Simulation summary

intermetallic Mn5FePt2Ni8 (P-1)
functional: r2SCAN
remark: doubtful
energy of mixing from Fe3PtNi4 and Mn3PtNi4 in the C2/m structure: 1.402 meV/atom

intermetallic Mn2FePtNi4 (P-1)
functional: HSE06
remark: doubtful: it includes the strain energy of another functional's geometry
energy of mixing from Fe3PtNi4 and Mn3PtNi4 in the C2/m structure: 79.70 meV/atom